## InYAl2N4 (space group P-42m), +1.5% (110) biaxial strain, out-of-plane dimension fixed
DFT-PBE results
average nearest-neighbour interatomic distance: 2.032 angstrom
distance from aluminum to the closest atom in its first coordination shell: 1.964 angstrom
d_max from Al to its first coordination shell: 1.980 angstrom

## ZrNiSi2 (space group Pmn21), -1.5% biaxial strain in the (010) plane, other dimensions held
DFT-PBEsol results
average nearest-neighbour interatomic distance: 2.418 angstrom
distance from nickel to the closest atom in its first coordination shell: 2.325 angstrom
d_max from Ni to its first coordination shell: 2.569 angstrom

## Sr2HfTiO6 (space group Amm2), under uniaxial strain of -3% in the [010] direction, other dimensions fixed
DFT-PBE results
average nearest-neighbour interatomic distance: 2.086 angstrom
distance from oxygen to the closest atom in its first coordination shell: 1.862 angstrom
d_max from O to its first coordination shell: 2.081 angstrom

## Co2ZrSi2 (space group I4/mmm), +1.5% [100]/[001] shear strain
DFT-PBEsol results
average nearest-neighbour interatomic distance: 2.342 angstrom
distance from silicon to the closest atom in its first coordination shell: 2.214 angstrom
d_max from Si to its first coordination shell: 2.343 angstrom

## MgI2 (magnesium iodide) (space group R-3m), -2.4% (0001) biaxial strain, out-of-plane dimension fixed
PBE+D3(BJ) results
average nearest-neighbour interatomic distance: 2.883 angstrom
distance from iodine to the closest atom in its first coordination shell: 2.883 angstrom
d_max from I to its first coordination shell: 2.883 angstrom

## wurtzite gallium(III) nitride (space group P63mc), +1.5% (0001) biaxial strain, out-of-plane dimension fixed
DFT-PBE results
average nearest-neighbour interatomic distance: 1.987 angstrom
distance from gallium to the closest atom in its first coordination shell: 1.987 angstrom
d_max from Ga to its first coordination shell: 1.990 angstrom

## PbSrFeBiO6 (space group F-43m), on the lattice of BaSrFeBiO6
DFT-PBEsol results
average nearest-neighbour interatomic distance: 2.111 angstrom
mean distance d_avg of the 12 nearest atoms from the Pb site: 2.900 angstrom

## h-tungstic oxide (space group P6/mmm), +3% [11-20]/[1-100] shear strain
DFT-PBE results
average nearest-neighbour interatomic distance: 1.916 angstrom
distance from oxygen to the closest atom in its first coordination shell: 1.901 angstrom
d_max from O to its first coordination shell: 1.941 angstrom

## rutile-type cobalt difluoride, at the lattice parameters of MnF2
DFT-PBEsol results
average nearest-neighbour interatomic distance: 2.105 angstrom
mean distance d_avg of the 6 nearest atoms from the Co site: 2.106 angstrom

## WMoO6 (space group Cmcm), Cmcm site ordering, fraction of unlike pairs = 100%
DFT-PBE results
remark: doubtful: the cells may differ in a second way, such as a distortion that only some of them made, so their differences needn't come from the stated change
average nearest-neighbour interatomic distance: 1.819 angstrom

## In2GaAl4As7 (space group Imm2), at the lattice parameters of In2GaAl4P7
DFT-PBE results
average nearest-neighbour interatomic distance: 2.411 angstrom
mean distance d_avg of the 4 nearest atoms from the As site: 2.440 angstrom

## HfSe2 (hafnium diselenide) (space group P-3m1), at the lattice parameters of HfS2
PBE+D3(BJ) results
average nearest-neighbour interatomic distance: 2.632 angstrom
mean distance d_avg of the 3 nearest atoms from the Se site: 2.632 angstrom